Computed values

Q: What does TASK on r²SCAN+rVV10 geometries give for a short-circuited Ag(111)/ZrO2(001)/Ag(111) capacitor with a polar Pca2_1 film (thickness 8 cation planes, fcc-Ag strained in plane to the ferroelectric, atomically sharp interfaces, monodomain, polarization with respect to the cubic fluorite phase) (remark: the same calculation in r2SCAN+rVV10 missed its lab check; the electrode is strained by up to 5.3%; includes any change in the interface's bonding)?
A: The change in electron Schottky barrier height on polarization reversal (P away from minus toward the electrode) is -0.04 eV.

Q: What does DFT-PBEsol give for the band of the O-H stretch of OH bonded to Si (one mode per cell) at the reacting site after the step O-HfBr3* + H → O-HfBr2* + HBr (earlier: HfBr4 binds at O-H and loses Br as HBr) on low-cristobalite SiO2(101) (single-silanol coverage: 4.9 nm⁻²) (1.6 nm² supercell) (remark: not checked against measurements; the product may have lower forms)?
A: The infrared intensity I⊥ (per cell, field perpendicular to the surface plane) is 49 km/mol.

Task: estimate the DFT-r2SCAN result for polar orthorhombic (Pca21) Hf0.25Zr0.75O2 with Ca on 3.12% of the cation sites and compensating vacancies on 1.56% of the O sites (stress-free, one quasi-random Zr24Hf7CaO63 cell, uniform polarization reversal with the polar and spacer layers swapping roles) (remark: the same calculation in r2SCAN+rVV10 missed its lab check; real films switch at far lower fields).
Answer: Ec,int from the path's maximum slope, forward direction 9.5 MV/cm and backward-switching intrinsic Ec, from the steepest gradient of the energy–polarization path 8.7 MV/cm

Q: What does ωB97M-V//ωB97X-D3(BJ) give for gaseous La(OH)(OEt)2 (name: diethoxo(hydroxo)lanthanum)?
A: The change in cation energy upon geometry optimization from the neutral structure is -0.91 eV and the energy of the relaxed anion relative to the anion at the neutral geometry is -0.04 eV.

Q: What does r²SCAN+rVV10 give for Ti adatom on free-standing monolayer TiS3 (remark: depends on the cell's size; such values missed their lab check)?
A: The (+2/+1) CTL above the VBM is -0.37 eV, the (+2/+1) CTL below the CBM is 0.89 eV and the charge-state transition energy E(+2/+1) on the absolute vacuum scale is -5.96 eV.

Q: What does r²SCAN+rVV10//rev-vdW-DF2 give for Si2H6 adsorbed on Ru/Si-terminated CsCl-type RuSi(110) precovered with 14.4 Si per nm² (0.97 nm² surface supercell) (remark: the same calculation in rev-vdW-DF2 missed its lab check on clean surfaces; an adsorbate has partly split; it may split as it lands; it binds differently on the clean surface)?
A: The adsorption energy difference from the bare surface (positive if weaker) is 2.79 eV.

Q: What does PBE0-D3(BJ)/SMD//B3LYP-D4 give for the aqueous cleavage of the Nb-N bond of NbO(OH)2-NHNbO(OH)2 (a cluster model of the oxidised surface of a nitride of Nb) by acid hydrolysis with H3O⁺ (3 further explicit waters, etchant at 1 mol/L, hydrolysis) (remark: this method missed its lab check; the metal has fewer neighbors than in many solids, so may react far more easily than its film; the metal may hold too few waters; ωB97M-V's barriers on metals are below measured ones; forms with a further bridge, which can be much lower, were left out)?
A: The Δ‡G at 25 °C (greatest increase from the reactants or any preceding local minimum) is 21.8 kJ mol⁻¹ and the log10 of the per-bond transition state theory rate in s⁻¹ at 25 °C in 1 M etchant is 9.0.

Q: What does DFT-r2SCAN give for an O vacancy holding two H (charge +2) in amorphous InGaZnO4 (cooled at 3 K/ps) (remark: not checked against measurements; a learned potential made the glass; with the core hole its sign may differ; some sites include a lasting rearrangement of the glass)?
A: The 1σ scatter of initial-state O 1s core-level binding-energy shifts over 8 sites, each averaged over the O (excluding hydroxyl O) within 4 Å of the defect, with respect to the same atoms in the defect-free structure is 0.07 eV.

Q: What does transition-state theory with Eckart tunneling on ωB97M-V//ωB97X-D3(BJ) give for the gas-phase oxidative addition Ru(Me-amd)2(CO) + SiH2Cl2 → Ru(Me-amd)2(SiH2Cl)Cl(CO) (Me-amd: N,N'-dimethylacetamidinate) (remark: this method missed its lab check on rates; overstated, as the saddle lies below the reactants; may be far slower at low pressure; the pair may be trapped as a complex)?
A: The log10(k∞/cm³ molecule⁻¹ s⁻¹) at 100 °C is -15.9, the log10(k∞/cm³ molecule⁻¹ s⁻¹) at 200 °C is -16.0, the log10(k∞/cm³ molecule⁻¹ s⁻¹) at 300 °C is -16.0 and the log10(k∞/cm³ molecule⁻¹ s⁻¹) at 400 °C is -16.0.

Q: What does HSE06 on r²SCAN geometries give for an In atom (with a share of the trapped electrons; neighbours O at 2.08, 2.30, 2.33, 2.39 and 2.41 Å; nearest metal In at 2.92 Å; 2.48 Å from the defect) at interstitial H (charge -1; as a hydroxyl; nearest metals In at 2.5 Å, In at 2.5 Å, In at 2.5 Å, Ga at 2.9 Å and Ga at 3.1 Å) in amorphous In-Ga mixed oxide with a molar In-to-Ga ratio of 1:2 (remark: such values missed their lab check, which had only other elements; a learned potential made the glass; metals trap two of the electrons, and in HSE06 such forms are almost never as stable as charge +1; includes a lasting rearrangement of the glass)?
A: The indium-115 quadrupolar coupling C_Q is -457 MHz and the quadrupolar asymmetry is 0.30.

Q: What does DD-PBE0 on HSE06 geometries give for a substitutional B impurity at the Ga site next to a substitutional Mg impurity at the Ga site in wurtzite GaN (charge 0, spin 1/2, about C1 symmetry, nucleus: N with 4 Ga at 1.94 to 1.96 Å, 2.97 Å from the atom with the most spin)?
A: The ¹⁴N isotropic hyperfine coupling constant is 3.97 MHz, the ¹⁴N anisotropic hyperfine constant b (A∥ = a + 2b) is 2.64 MHz, the ¹⁴N nuclear quadrupole coupling constant is 0.19 MHz and the integrated spin magnetization in the atom's Voronoi volume is 0.046 electrons.

Task: estimate the r²SCAN on HSE06 geometries result for a substitutional C impurity at the O site next to a substitutional Sc impurity at the Hf site in m-HfO2 (charge 0, spin 1/2, on the O site with 3 Hf at a mean 2.08 Å, about C1 symmetry, nucleus: O with 1 C at 1.39 Å, 1 Sc at 2.11 Å and 2 Hf at 2.23 to 2.73 Å, 1.39 Å from the atom with the most spin).
Answer: e²qQ/h for ¹⁷O -8.04 MHz and integrated spin magnetization in the atom's Voronoi volume 0.109 electrons

Task: estimate the r²SCAN+rVV10 result for GeH4 adsorbed on fluorinated bixbyite In2O3(111), with 3.4 bridging F per nm² (coverage 0.56 per nm², intact) (remark: not checked against measurements; at best metastable, as a reacted form is lower in r2SCAN+rVV10).
Answer: adsorption energy, defined as E(adsorbate/surface) − E(surface) − E(free adsorbate) -0.51 eV

Q: What does r²SCAN-D4/SMD//B3LYP-D4 give for Si(OH)3–CH3 + H3O⁺(aq) (Si–C acid hydrolysis, low-k OSG cluster model) (1 M etchant, +4 explicit H2O, dissociative route) (remark: this method missed its lab check; probably too high, as the hydronium must stay beside the bond)?
A: The reactant-complex free energy at 25 °C, referenced to the free reactants is 15.4 kJ mol⁻¹, the Gibbs energy of the first intermediate relative to the separated reactants (with the bond broken and nothing in its place, 25 °C) is 110.0 kJ/mol, the Gibbs free energy of the second intermediate (bond cleaved, nothing in its place) relative to the separated reactants at 25 °C is 117.6 kJ mol⁻¹ and the Gibbs free energy change from the separated reactants to the product complex at 25 °C is -70.3 kJ mol⁻¹.

Task: estimate the HISS result for a substitutional B impurity at the Si site next to a substitutional Mg impurity at the Si site in 4H-SiC (kk configuration on Si sites, total magnetic moment 2 μ_B for q = -1 and 1 μ_B for q = -2) (remark: the spin is unsure; such barriers missed their lab check, and real ones can be far lower).
Answer: Marcus barrier for electron capture in charge state -1 2.06 eV and Marcus barrier height for hole trapping at the defect with charge -2 0.40 eV

Q: What does ωB97M-V//r²SCAN+rVV10 give for the reaction Cu* + THF(g) → Cu(THF)* at a top Cu atom (originally bonded to 3 Cl) on CuCl (110) surface (surface unit cell of 1.60 nm²) (remark: not checked against measurements; the whole slab distorted, so it may not be the real surface)?
A: The reaction energy of the ligand's uptake is -0.92 eV.

Q: What does r²SCAN with HSE06 band edges give for a substitutional Mn impurity at the Al site in rhombohedral LaAlO3 (remark: less sure for a partly filled d or f shell; r2SCAN misplaces the host's 4f levels; the host's gap may be too narrow; this method missed its lab check)?
A: The (+1/0) CTL above the VBM is 3.12 eV, the (+1/0) CTL below the CBM is 2.20 eV, the (0/-1) CTL above the VBM is 3.81 eV and the (0/-1) CTL below the CBM is 1.51 eV.

Q: What does r²SCAN + one-dimensional multiphonon theory with HSE06 coupling give for a substitutional N impurity at the O site next to a Ga-site vacancy in monoclinic Ga2O3 (Ga site: 4-fold O coordination, mean distance 1.84 Å, O site: 3-fold Ga coordination, mean distance 1.87 Å, net moment 2 μB (q = 0) and 1 μB (q = -1)) (remark: one charge is never the lowest (negative U); such values missed their lab check badly, and real capture can be far faster)?
A: The direct multiphonon electron capture cross-section at 300 K, charge state 0 is 1.7e-16 cm².

Task: estimate the r²SCAN on HSE06 geometries result for a substitutional Al impurity at the Zr site next to a substitutional Si impurity at the Zr site in monoclinic ZrO2 (charge 0, spin 1/2, about C1 symmetry, nucleus: Al with 6 O at 1.87 to 2.02 Å, part of the defect, 4.98 Å from the atom with the most spin) (remark: a lower, rearranged state exists; the isotropic part lacks core polarization).
Answer: ²⁷Al isotropic hyperfine coupling constant 0.12 MHz and b(²⁷Al) = (A∥ − A_iso)/2 0.31 MHz

Task: estimate the rev-vdW-DF2 result for the band of the antisymmetric Hf-N stretch of NH2 bonded to Hf (2 modes per cell) at the reacting site before the step N-H* + N-Hf(NH2)3* → (N)2Hf(NH2)2* + NH3 (earlier: HfCl4 binds at N-H and loses Cl as HCl, then NH3 replaces the grafted group's Cl with NH2, releasing HCl (three times)) on (10-10) surface of AlN with one NH2 group bonded to each outermost aluminum and one hydrogen atom to each outermost nitrogen (0.9 nm² supercell).
Answer: mean bond length ⟨r⟩ of the stretching bonds 2.091 Å

Q: What does transition-state theory on r²SCAN+rVV10 give for 1H-MoS2 monolayer (free-standing) with two nearest-possible S vacancies on opposite faces, plus one Ne atom (remark: not checked against measurements; bonds of the sheet break open; assumes that the spin changes freely; rough, by a factor of ten or more; no tunnelling)?
A: The log10 of the permeation rate per pore in s⁻¹ from the gas at 1 bar and 25 °C is -96.3, the decadic logarithm of the pre-exponential factor for sheet penetration (s⁻¹ per opening, free-gas reference at 1 bar, 25 °C) is 5.8, the log10 of the permeation rate per pore in s⁻¹ from the gas at 1 bar and 400 °C is -39.2 and the decadic logarithm of the pre-exponential factor for sheet penetration (s⁻¹ per opening, free-gas reference at 1 bar, 400 °C) is 6.0.

Task: estimate the r²SCAN+rVV10 on rev-vdW-DF2 geometries result for an ordered monolayer of the thiol C11H22S (R-SH → RS* + ½ H2, R = undec-10-enyl) on clean Al(111) (remark: this kind of calculation missed its lab check).
Answer: most stable coverage by energy per molecule (among 3.63, 4.15 and 4.84) 3.63 molecules/nm²

Q: What does r²SCAN+rVV10 give for the reaction O(surface) + 2 HF(g) → 2 F(surface) + H2O(g) on F-substituted anatase TiO2(001), with 7.0 O/nm² of the initially bare surface replaced by 2 F per O (surface unit cell of 1.28 nm²) (remark: not checked against measurements; the starting surface has a lower form)?
A: The coverage-averaged reaction energy, 0 → this coverage is -1.94 eV and the average ΔE of reaction over the coverage range from 5.5 per nm² to the present coverage is -1.49 eV.

Q: What does rev-vdW-DF2 give for the HI adsorbate on a tetragonal WSi2(112) slab with Si termination and a pre-existing Cl adlayer of 4.8 atoms nm⁻² (1.24 nm² surface supercell)?
A: The total net Bader charge summed over the adsorbate atoms is 0.06 e, the work-function difference between the surface with and without the adsorbate is -0.10 eV and the highest-frequency harmonic mode of the adsorbate is 2106 cm-1.